Calculated properties

Crystal; Case; Method; Remark; Co-adsorption energy of both molecules before reaction (negative if bound) [eV]; Reaction energy (from the separated reactants to the separated products) [eV]; Reaction energy (from the separated reactants to the adsorbed products, before desorption) [eV]; Desorption energy of both gaseous products [eV]
α-cristobalite SiO₂(101) with 4.9 single Si-OH groups per nm²; "reaction O-Co(iPr-amd)* + H2O + H2O → O-Co(OH)* + HiPr-amd + H2O (co-reactant's ligand exchange; following O-H* + Co(iPr-amd)2 → O-Co(iPr-amd)* + HiPr-amd; the grafted Co is bonded to one O and one OH of the surface; iPr-amd = N,N'-diisopropylacetamidinato), cell cross-section 1.63 nm² parallel to the surface"; r2SCAN+rVV10; "not checked against measurements; the reference surface isn't in its lowest form; the reference surface relaxed to a lower form"; -1.40; 0.95; -1.45; 2.40